Formula & Symmetry & System & Method & Surface formation energy [J/m²] \\
\hline
TaSiC2(11-20) surface & No. 156 & 8.0 Å slab & GGA-PBE & 1.83 \\